Computed values

* VFeBi [P6$_3$/mmc]: r2SCAN (remark: doubtful) net moment 0.98 μB per atom
* PdNiBr$_6$ [R-3]: mBEEF (remark: not the ground state) net moment 0.25 μB per atom
* Sn$_2$V$_2$CGe$_3$ [Pmm2]: AM05 net moment 0.00 μB per atom
* CrTiHfN$_3$ [Imm2]: HSE06 net moment 0.40 μB per atom
* Ta$_2$AlCo$_5$ [C222]: LAK net moment 0.52 μB per atom
* calcium ferrate(IV) [Pm-3m], in the unit cell of BaFeO$_3$: PBEsol net moment 0.71 μB per atom
* EuFeGe$_3$ [I4mm]: PBEsol net moment 1.31 μB per atom
* Cs2MoOBr5 [I4mm], -3% biaxial strain in the (001) plane: PBEsol net moment 0.11 μB per atom
* VTe2 [P-6m2], on the lattice of MoTe2: rVV10 net moment 0.33 μB per atom
* CoMn [Pm-3m]: HSE06 net moment 2.86 μB per atom
* CoCuAl [P4/nmm]: optB86b-vdW+SOC net moment 0.42 μB per atom
* MnPtNi$_4$ [Cmmm]: r²SCAN+rVV10 net moment 1.17 μB per atom
* MoAu$_6$Zn [P4/mmm]: HSE06 net moment 0.49 μB per atom
* YMoGe [P4/nmm], on the lattice of YTaGe: r2SCAN net moment 0.15 μB per atom
* Co$_5$Al$_4$Ge [P4/mmm], uniaxial ε_[001] = +1%, ε$_⊥$ = 0: LDA net moment 0.10 μB per atom
* Ta$_3$Cr [P4/mmm], in the unit cell of Ta$_3$W: LDA (VWN) net moment 0.00 μB per atom